Compound, Space group, Method, EPC constant λ for minority-spin electrons, λ_tr (minority spin)
bcc Fe, Im-3m, DFT (PBEsol), 0.23, 0.24